Calculated properties

With HSE, we obtain for a neutral vacancy on the Y sublattice in Cu2YAs2 (P-3m1) (calculated in a cell of 30 atoms) a mean density of states in a window of roughly ±0.4 eV centred on EF of 0.416 states/eV per atom.
With r2SCAN+SOC, we obtain for Sc5GeTe5 (C2/m) a mean density of states in a window of roughly ±0.4 eV centred on EF of 0.306 states/eV per atom.
With OFR2, we obtain for a neutral vacancy on the Ca sublattice (next to 9 Ca and 3 La) in La2Ca3 (R-3m) (calculated in a cell of 35 atoms) a mean density of states in a window of roughly ±0.4 eV centred on EF of 1.392 states/eV per atom.
With GGA-PBEsol, we obtain for Sc7RuN8 (P4/mmm) (far pair) a mean density of states in a window of roughly ±0.4 eV centred on EF of 0.247 states/eV per atom, a spin polarization around the Fermi energy of -15.54 %, a net spin magnetisation per cell of 1.544 μ_B, a maximum local spin moment of 0.503 μ_B and an E(pair) − E(isolated defects) of 0.556 eV.
Calculations on a neutral vacancy on the Fe sublattice (next to 4 Fe and 4 Mn) in AlFe2Mn (F-43m) (calculated in a cell of 32 atoms) with r2SCAN+rVV10 yield a mean density of states in a window of roughly ±0.4 eV centred on EF of 0.787 states/eV per atom, a spin polarization around the Fermi energy of -8.55 %, a net spin magnetisation per cell of 26.09 μ_B and a maximum local spin moment of 3.485 μ_B.
With GGA-PBEsol, we obtain for a neutral W-on-Zr antisite (site 3 of 3) in Zr3W3Al2C4 (P3m1) (48-atom cell) a mean density of states in a window of roughly ±0.4 eV centred on EF of 0.423 states/eV per atom.
With r²SCAN, we obtain for PuTe2 (P4/nmm) a mean density of states in a window of roughly ±0.4 eV centred on EF of 0.871 states/eV per atom, a spin polarization around the Fermi energy of 84.59 % and a maximum local spin moment of 5.095 μ_B.
Calculations on vanadium incorporated on the Mo sublattice in Al4MoTi (I-4m2) (1/4 substitution) with GGA-PBEsol yield a mean density of states in a window of roughly ±0.4 eV centred on EF of 0.640 states/eV per atom.
With GGA-PBEsol, we obtain for a neutral vacancy on the Sb sublattice in MnAg2SbSe4 (Pmn21) (calculated in a cell of 32 atoms) a mean density of states in a window of roughly ±0.4 eV centred on EF of 0.361 states/eV per atom, a spin polarization around the Fermi energy of 77.13 %, a net spin magnetisation per cell of 13 μ_B and a maximum local spin moment of 3.494 μ_B.
Calculations on Mg incorporated on the Na sublattice in Au3LiNa2 (P63/mmc) (1/12 substitution) with r²SCAN yield a mean density of states in a window of roughly ±0.4 eV centred on EF of 0.255 states/eV per atom.
Calculations on A15 Mo3Pt (Pm-3n) with HSE yield a mean density of states in a window of roughly ±0.4 eV centred on EF of 0.821 states/eV per atom.
Calculations on a neutral Ag vacancy in Au2AgAl (P4/mmm) (32-atom cell) with r2SCAN+SOC yield a mean density of states in a window of roughly ±0.4 eV centred on EF of 0.273 states/eV per atom.
Calculations on Gd incorporated on the Zr sublattice in AlB2-type ZrB2 (1/8 substitution) with r²SCAN yield a mean density of states in a window of roughly ±0.4 eV centred on EF of 0.106 states/eV per atom, a spin polarization around the Fermi energy of -4.65 %, a net spin magnetisation per cell of 7.087 μ_B and a maximum local spin moment of 6.784 μ_B.
Calculations on As incorporated on the Si sublattice (12-fold site) in Ti10Si7 (P-31m) (1/14 substitution) with MS-B86bl yield a mean density of states in a window of roughly ±0.4 eV centred on EF of 0.658 states/eV per atom.
Calculations on Pd incorporated on the Ag sublattice (next to 9 Ag and 3 Al) in Al2Cu3Ag2 (P3m1) (6.25% Pd substitution) with r²SCAN (remark: doubtful: differences from other cells or methods may come from unequal k-meshes, smearings or other settings) yield a mean density of states in a window of roughly ±0.4 eV centred on EF of 0.244 states/eV per atom.
With HSE03, we obtain for a neutral vacancy on the Pt sublattice (site 2 of 3) in SnPt5 (Cmmm) (calculated in a cell of 36 atoms) a mean density of states in a window of roughly ±0.4 eV centred on EF of 0.607 states/eV per atom.